First-principles data

Q: What does HSE06 give for a Cu vacancy in Cu2ZnIn2S5 (Cm) (site at 0.2 0 0.2, multiplicity 2, Wyckoff letter a)?
A: The (0/-) acceptor level above the valence band is 0.09 eV and the (0/-) acceptor level below the conduction band is 1.07 eV.

Q: What does r²SCAN with HSE06 band edges give for a substitutional Cl impurity at the O site in aluminium tantalate (I4_1md) (on the 8b lattice site at 0, 0.2, 0.25) (remark: further charges may be stable)?
A: The (+/0) donor level above the valence band is 3.55 eV and the (+/0) donor level below the conduction band is 0.72 eV.

Task: estimate the HSE06 result for a substitutional Si impurity at the Hf site in monoclinic hafnium dioxide.
Answer: (+/0) donor level above the valence band 0.70 eV, (+/0) donor level below the conduction band 4.99 eV, (0/-) acceptor level above the valence band 4.70 eV and (0/-) acceptor level below the conduction band 0.98 eV

Q: What does DD-RSH-CAM give for a substitutional N impurity at the S site in BiCdS2Br (C2/m) (crystallographic site 4i, (x, y, z) = (0.08, 0, 0.76))?
A: The (0/-) acceptor level above the valence band is 0.33 eV and the (0/-) acceptor level below the conduction band is 2.54 eV.

Task: estimate the r²SCAN with HSE06 band edges result for a substitutional La impurity at the Al site in w-aluminium nitride (remark: further charges may be stable).
Answer: (+/0) donor level above the valence band 0.90 eV and (+/0) donor level below the conduction band 4.70 eV

Task: estimate the r²SCAN with HSE06 band edges result for a substitutional Ce impurity at the Sr site in SrWON2 (P1) (site at 0.74 0.77 0.75, multiplicity 1, Wyckoff letter a) (remark: further charges may be stable).
Answer: (2+/+) double donor level above the valence band 0.95 eV and (2+/+) double donor level below the conduction band 0.46 eV

Q: What does HSE06 give for O on P's site in RhSbP (P21/c)?
A: The (+/0) donor level above the valence band is 0.27 eV, the (+/0) donor level below the conduction band is 0.46 eV, the (0/-) acceptor level above the valence band is 0.30 eV and the (0/-) acceptor level below the conduction band is 0.43 eV.

Task: estimate the HSE06 result for a H interstitial defect in BaAg2GeSe4 (I222) (remark: further charges may be stable).
Answer: (+/-) transition level above the valence band 0.13 eV and (+/-) transition level below the conduction band 0.80 eV

Q: What does HSE06 give for a substitutional Al impurity at the Mg site in MgCd2ZnSe4 (I-4)?
A: The (+/0) donor level above the valence band is 2.20 eV and the (+/0) donor level below the conduction band is 0.03 eV.

Experimentally, GaP (F-43m) has a defect level below the conduction band of 0.01 eV (for N, isoelectronic trap (acceptor-like), N on P site).
Q: What does r²SCAN give for a substitutional N impurity at the P site in zincblende gallium(III) phosphide (F-43m) (remark: at or just beyond a band edge in HSE06)?
A: The (0/-) acceptor level above the valence band is 1.89 eV.

Task: estimate the r²SCAN with HSE06 band edges result for an O vacancy in double perovskite Sr2ZnMoO6 (I4/m) (site multiplicity 8, Wyckoff letter h, frac. coords 0.22 0.3 0) (remark: further charges may be stable).
Answer: (2+/+) double donor level above the valence band 2.75 eV and (2+/+) double donor level below the conduction band 0.89 eV

Q: What does HSE06 give for a substitutional C impurity at the O site in tribarium silicate (I4/mcm) (Wyckoff 16l, x/a = 0.13, y/b = 0.63, z/c = 0.34)?
A: The (0/-) acceptor level above the valence band is 2.35 eV, the (0/-) acceptor level below the conduction band is 2.66 eV, the (-/2-) double acceptor level above the valence band is 3.14 eV and the (-/2-) double acceptor level below the conduction band is 1.87 eV.

Q: What does HSE06 give for a F–vacancy defect pair (F_O–V_Zn) in wurtzite zinc(II) oxide (P6_3mc)?
A: The (+/0) donor level above the valence band is 0.36 eV, the (+/0) donor level below the conduction band is 2.17 eV, the (0/-) acceptor level above the valence band is 0.75 eV and the (0/-) acceptor level below the conduction band is 1.78 eV.

Q: What does HSE06 give for Se on Zn's site in HgZnSe2 (I-42d) (remark: further charges may be stable)?
A: The (2+/+) double donor level above the valence band is 0.27 eV, the (2+/+) double donor level below the conduction band is 0.73 eV, the (+/0) donor level above the valence band is 0.43 eV and the (+/0) donor level below the conduction band is 0.58 eV.

Q: What does r²SCAN+rVV10 with HSE06 band edges give for a substitutional F impurity at the Te site in chalcopyrite copper gallium ditelluride (I-42d) (remark: further charges may be stable)?
A: The (+/-) transition level above the valence band is 0.56 eV, the (+/-) transition level below the conduction band is 0.83 eV, the (-/3-) transition level above the valence band is 1.28 eV and the (-/3-) transition level below the conduction band is 0.11 eV.

Task: estimate the r²SCAN with HSE06 band edges result for a substitutional Cl impurity at the O site in magnesite (magnesium carbonate) (R-3c).
Answer: (+/0) donor level above the valence band 4.53 eV, (+/0) donor level below the conduction band 2.63 eV, (0/-) acceptor level above the valence band 5.58 eV and (0/-) acceptor level below the conduction band 1.58 eV